DFT results

r2SCAN meta-GGA gives CaFe2O4-type strontium indium oxide (gap: HSE06, wavelength: 589, thickness: 500) a theoretical Kane energy E_P of the lowest direct interband transition of 0.00 eV.

r2SCAN+U predicts that MnB2O4 (space group P21/c) (gap: HSE06, wavelength: 589, thickness: 500) has a theoretical Kane energy E_P of the lowest direct interband transition of 0.00 eV.

r2SCAN meta-GGA gives calcium magnesium nitride (space group P-3m1) (gap: HSE06, wavelength: 589, thickness: 500) a theoretical Kane energy E_P of the lowest direct interband transition of 4.03 eV.

r2SCAN meta-GGA gives barium tritelluride (space group P-421m) (gap: HSE06, wavelength: 589, thickness: 500) a theoretical Kane energy E_P of the lowest direct interband transition of 0.05 eV.

r2SCAN+rVV10 predicts that Tl2SeO4 (space group Pnma) (gap: G0W0, wavelength: 589, thickness: 500) has a theoretical Kane energy E_P of the lowest direct interband transition of 0.75 eV.

r2SCAN meta-GGA gives BiO(CH4N2)(CH4PO3N2)(CH5PO3N2)2(OH)2 (space group P1) (gap: HSE06, wavelength: 589, thickness: 500) a theoretical Kane energy E_P of the lowest direct interband transition of 0.07 eV.

r2SCAN meta-GGA predicts that ZrP2O7 (space group Pnnm) (gap: HSE06, wavelength: 589, thickness: 500) has a theoretical Kane energy E_P of the lowest direct interband transition of 0.00 eV.